Calculated properties

[DFT (r2SCAN)] TaW₄C₅ (P-6m2, #187): average DOS within approximately ±0.2 eV of the Fermi level = 0.246 states/eV per atom
[DFT (PBEsol)] Pd₄GeGa (P-6m2, #187), with the lattice vectors of Pd₄GeSi: average DOS within approximately ±0.2 eV of the Fermi level = 0.431 states/eV per atom
[DFT-LDA] ordered Ta₀.₂₅Nb₀.₇₅N (Pm, #6), uniaxial ε_[010] = +1%, ε⊥ = 0: average DOS within approximately ±0.2 eV of the Fermi level = 0.306 states/eV per atom
[DFT (r2SCAN)] BaCd (Pm-3m, #221): average DOS within approximately ±0.2 eV of the Fermi level = 0.732 states/eV per atom, mean carrier speed at the Fermi energy = 6.226 10⁵ m/s
[LDA (VWN)] CdI2-type VTe₂, uniaxial ε_[0001] = +3%, ε⊥ = 0: average DOS within approximately ±0.2 eV of the Fermi level = 0.920 states/eV per atom, mean carrier speed at the Fermi energy = 2.814 10⁵ m/s, maximum site-projected spin moment = 0.000 μ_B
[DFT (PBE)] h-TiAl₂, under uniaxial strain of -2.4% in the [100] direction: average DOS within approximately ±0.2 eV of the Fermi level = 0.425 states/eV per atom, ΔE vs. the undeformed cell = 4.789 meV atom⁻¹, uniaxial stress (tension positive) = -3.985 GPa
[AM05] HfTiNb2N4 (Pmm2): average DOS within approximately ±0.2 eV of the Fermi level = 0.419 states/eV per atom
[WC] ZrTaNb₂N₄ (P-6m2, #187): average DOS within approximately ±0.2 eV of the Fermi level = 0.223 states/eV per atom
[revTPSS] ZrPdSe₄ (P2/m, #10): average DOS within approximately ±0.2 eV of the Fermi level = 0.270 states/eV per atom
[DFT-LDA] MoSn₂Se₆ (C2/m, #12): average DOS within approximately ±0.2 eV of the Fermi level = 0.619 states/eV per atom, maximum site-projected spin moment = 0.000 μ_B
[DFT-LDA] MoReS₄, two-dimensional crystal, +0.8% in-plane biaxial strain: average DOS within approximately ±0.2 eV of the Fermi level = 0.502 states/eV per atom, ΔE vs. the undeformed cell = 1.303 meV atom⁻¹, mean normal membrane stress (tension positive) = 0.928 N/m
[DFT (PBE)] Pb₂SbF (P4/mmm, #123), with the lattice vectors of Ba₂SbF: average DOS within approximately ±0.2 eV of the Fermi level = 0.302 states/eV per atom, mean carrier speed at the Fermi energy = 4.022 10⁵ m/s
[DFT (PBE)] Ba₂MgIrO₆ (Fm-3m, #225), at a pressure of 10 GPa (remark: not the ground state; doubtful: the run may have ended in a false, metastable or unconverged electronic or spin state): average DOS within approximately ±0.2 eV of the Fermi level = 0.801 states/eV per atom, maximum site-projected spin moment = 0.000 μ_B
[DFT (r2SCAN)] ZrTi₃NbN₅ (I4mm, #107), under biaxial strain of +2.4% in the (001) plane: average DOS within approximately ±0.2 eV of the Fermi level = 0.429 states/eV per atom, ΔE vs. the undeformed cell = 22.65 meV atom⁻¹, avg. in-plane stress (+ = tension) = 13.87 GPa
[DFT (PBEsol)] AgNi₃In₂ (P-6m2, #187): average DOS within approximately ±0.2 eV of the Fermi level = 0.587 states/eV per atom
[DFT (PBE)] GeSi3C6 (Cm), +2% biaxial strain in the (001) plane: average DOS within approximately ±0.2 eV of the Fermi level = 0.155 states/eV per atom, ΔE vs. the undeformed cell = 8.743 meV atom⁻¹, avg. in-plane stress (+ = tension) = 7.276 GPa